First-principles data

crystal	case	method	remark	result
amorphous HfO2/monolayer WS2 stack	O vacancy (charge +2; 6.2 Å into the amorphous HfO2 from the interface; nearest its centre are O at 2.3 Å, O at 2.3 Å and O at 2.4 Å) in a stack	PBEsol on HSE06+D3(BJ) geometries	atoms' shifts narrowly missed their lab check; one small model of the interface; includes a wider rearrangement of the stack	initial-state O 1s core-level shift (CLS) in binding energy due to the defect for a single atom at 3.5 Å from its centre (higher in value of 2 inequivalent sites there) 0.81 eV; defect-induced O 1s XPS binding energy shift in the initial-state approximation, averaged over 2 atoms located 3.6 Å from the center of the defect 0.37 eV; initial-state Hf 4f binding energy shift due to the defect, for a single atom 3.6 Å from the defect centre 0.09 eV; initial-state Hf 4f binding energy shift due to the defect, for a single atom 3.8 Å from the defect centre 0.60 eV
(001)Si/HfO2 structure	O vacancy (charge +2; 5.3 Å into the amorphous HfO2 from the interface; nearest its centre are O at 0.4 Å, Hf at 2.1 Å and Hf at 2.1 Å) in a stack	PBEsol on HSE06 geometries	atoms' shifts narrowly missed their lab check; one small model of the interface; includes a wider rearrangement of the stack; atoms move off their sites; the defect has rebonded away from its first site	defect-induced ΔEB(O 1s) (initial state, one atom 2.6 Å from the defect center, highest of 3 distinct values there) 0.68 eV; initial-state O 1s binding energy shift due to the defect, for a single atom 2.7 Å from the defect centre 0.73 eV; initial-state O 1s binding energy shift due to the defect, for a single atom 2.8 Å from the defect centre 0.54 eV; defect-induced O 1s core-level binding energy shift (initial-state approximation, mean of 2 atoms at 3.1 Å from the defect centre, lower-valued of 2 groups there) 0.43 eV; initial-state O 1s core-level shift (CLS) in binding energy due to the defect for a single atom at 3.1 Å from its centre (higher in value of 2 inequivalent sites there) 0.61 eV; initial-state O 1s binding energy shift due to the defect, for a single atom 3.2 Å from the defect centre 0.32 eV